Simulation summary

compound, symmetry, functional, length of lattice vector a [angstrom], b [angstrom], unit cell dimension c [angstrom]
ordered Ga0.2Al0.8P, #8, DFT-PBEsol, 6.694, 3.865, 15.92